Calculated properties

InGa₆P₇ (R3), neutral V_Ga (site 2 of 2), periodic cell with 28 atoms by DFT (PBEsol) (remark: doubtful) => total magnetic moment per cell 0.351 μ_B, maximum spin magnetic moment on a single atom 0.053 μ_B
epsilon-GaSe, Ir_Se (site 2 of 2), doped with 25% iridium by DD-PBE0 => total magnetic moment per cell 1 μ_B
RbSbS2 (P-1), N substituting for S (site 4 of 4), 1 in 16 by r2SCAN meta-GGA => total magnetic moment per cell 1 μ_B, maximum spin magnetic moment on a single atom 0.358 μ_B
Ba₃Au₂Zn₂As₄ (P3̄m1), Cd_Au, 1 out of 6 by DFT (PBEsol) (remark: doubtful: the moment doesn't fit the electron count, so bands are partly filled on this k-mesh) => total magnetic moment per cell 0.556 μ_B, maximum spin magnetic moment on a single atom 0.014 μ_B
stannite-type Cu₂HgSnTe₄, Mn_Cu, 1 out of 8 by r2SCAN meta-GGA (remark: doubtful: the moment doesn't fit the electron count, so bands are partly filled on this k-mesh) => total magnetic moment per cell 4.903 μ_B, maximum spin magnetic moment on a single atom 4.317 μ_B
HgZn3S3Te (P3m1), P substituting for Te, 1 in 4 by HLE17 (remark: doubtful: the moment doesn't fit the electron count, so bands are partly filled on this k-mesh) => total magnetic moment per cell 0.582 μ_B, maximum spin magnetic moment on a single atom 0.100 μ_B
Sb₄Te₃ (R3̄m), Mn_Sb (6-fold site), 1 out of 28 by HSE06 hybrid DFT => total magnetic moment per cell 6 μ_B, maximum spin magnetic moment on a single atom 4.633 μ_B
MnBi₂S₄ (P1̄), Fe_Mn (site 2 of 2), 1 out of 4 by DFT (PBEsol) (remark: not the ground state; doubtful: it relaxed to a cell whose proportions differ from the given one's by over 8%) => total magnetic moment per cell 19 μ_B, maximum spin magnetic moment on a single atom 4.194 μ_B
Mg₂Zn₅O₇ (R3̄m), Al_Zn (site 2 of 3), doped with 20% aluminum by TASK (remark: doubtful) => total magnetic moment per cell 0.101 μ_B, maximum spin magnetic moment on a single atom 0.033 μ_B
In₇AlP₂Sb₆ (Pm), Ti_In (site 3 of 7), 1 out of 14 by AM05 => total magnetic moment per cell 0.926 μ_B, maximum spin magnetic moment on a single atom 0.953 μ_B
InGa₅Al₂N₈ (P3m1), neutral Cuᵢ, periodic cell with 48 atoms by r2SCAN meta-GGA (remark: doubtful) => total magnetic moment per cell 0.125 μ_B, maximum spin magnetic moment on a single atom 0.011 μ_B
RbKAuP (Amm2), Sn_P (4-fold site), 1 out of 8 by r²SCAN+D3(BJ)-ATM => total magnetic moment per cell 1 μ_B, maximum spin magnetic moment on a single atom 0.164 μ_B
Sr₂CoZnO₂Se₂ (Cm), neutral V_Co, periodic cell with 32 atoms by r2SCAN meta-GGA (remark: doubtful: the moment doesn't fit the electron count, so bands are partly filled on this k-mesh) => total magnetic moment per cell 3.444 μ_B, maximum spin magnetic moment on a single atom 2.396 μ_B
Ba₃Ga₃Si₂TaO₁₄ (P321), Zn_Ga, 1 out of 6 by DFT (PBEsol) => total magnetic moment per cell 1 μ_B, maximum spin magnetic moment on a single atom 0.162 μ_B
NiTl₂OsO₆ (Fm3̄m), In_Ni, 1 out of 4 by r²SCAN+rVV10 (remark: not the ground state) => total magnetic moment per cell 7 μ_B, maximum spin magnetic moment on a single atom 1.753 μ_B
K₂LiSb (Cmcm), Zn_Li, 1 out of 8 by r²SCAN+rVV10 (remark: doubtful) => total magnetic moment per cell 0.500 μ_B, maximum spin magnetic moment on a single atom 0.048 μ_B
Cs₂LiYI₆ (Fm3̄m), neutral V_Cs, periodic cell with 40 atoms by r²SCAN+rVV10 (remark: doubtful) => total magnetic moment per cell 0.994 μ_B
GeSe₂ (I4̄2d), Bi_Ge, 1 out of 16 by PBEsol+D3 (remark: doubtful: the moment doesn't fit the electron count, so bands are partly filled on this k-mesh) => total magnetic moment per cell 0.787 μ_B, maximum spin magnetic moment on a single atom 0.070 μ_B
WO3 (Pm-3m), Re substituting for W, 11.1% Re by DFT (PBEsol) (remark: doubtful) => total magnetic moment per cell 0.179 μ_B, maximum spin magnetic moment on a single atom 0.022 μ_B
HfSiC₂ (P4̄m2), B_C, 1 out of 16 by DFT-LDA => total magnetic moment per cell 0.906 μ_B, maximum spin magnetic moment on a single atom 0.097 μ_B
SnGe4SiN8 (I-4), Al substituting for Ge, 1 in 8 by rVV10 => total magnetic moment per cell 0.985 μ_B, maximum spin magnetic moment on a single atom 0.092 μ_B
HgZn2SSe2 (Cm), Sb substituting for Se (next to 2 Hg and 2 Zn), 1 in 12 by DFT-LDA (remark: doubtful) => total magnetic moment per cell 0.319 μ_B, maximum spin magnetic moment on a single atom 0.117 μ_B
Hf2Ge3SiN8 (Cm), In substituting for Ge (3-fold site), 1 in 6 by DFT (PBEsol) (remark: doubtful: the moment doesn't fit the electron count, so bands are partly filled on this k-mesh) => total magnetic moment per cell 0.521 μ_B, maximum spin magnetic moment on a single atom 0.052 μ_B
Y₃CoAlS₇ (P6₃), neutral Al_Y, periodic cell with 24 atoms by HLE17 => total magnetic moment per cell 1.997 μ_B, maximum spin magnetic moment on a single atom 1.351 μ_B
IOF₃ (P2₁2₁2₁), Sn_I, doped with 12.5% tin by DFT-LDA => total magnetic moment per cell 1 μ_B, maximum spin magnetic moment on a single atom 0.263 μ_B
RbBC4N4 (I41/a), Si substituting for B, 1 in 4 by r²SCAN+rVV10 (remark: doubtful: the cell isn't fully relaxed) => total magnetic moment per cell 1 μ_B, maximum spin magnetic moment on a single atom 0.126 μ_B
Ag₂FeSnSe₄ (Pmn2₁), Pb_Sn, 1 out of 4 by r2SCAN meta-GGA => total magnetic moment per cell 0.003 μ_B, maximum spin magnetic moment on a single atom 3.491 μ_B
Ga₂GeO₅ (Pnnm), Be_Ge, 1 out of 4 by r2SCAN meta-GGA => total magnetic moment per cell 2 μ_B, maximum spin magnetic moment on a single atom 0.734 μ_B
Ca₂MnSbO₆ (P2₁/m), Fe_Mn, 1 out of 4 by r²SCAN+rVV10 (remark: not the ground state) => total magnetic moment per cell 17 μ_B, maximum spin magnetic moment on a single atom 4.011 μ_B
Sn₄Ge₅Si₇ (P3m1), neutral V_Ge (site 5 of 5), periodic cell with 48 atoms by TM (remark: doubtful: the moment doesn't fit the electron count, so bands are partly filled on this k-mesh) => total magnetic moment per cell 0.659 μ_B, maximum spin magnetic moment on a single atom 0.094 μ_B
MoI₃ (Pmmn), neutral Mo_I (site 2 of 4), periodic cell with 32 atoms by rVV10 (remark: doubtful) => total magnetic moment per cell 1 μ_B, maximum spin magnetic moment on a single atom 1.845 μ_B
MgPdCuO₄ (Imma), neutral V_Cu, periodic cell with 28 atoms by vdW-DF (remark: doubtful: the moment doesn't fit the electron count, so bands are partly filled on this k-mesh) => total magnetic moment per cell 1.424 μ_B, maximum spin magnetic moment on a single atom 0.576 μ_B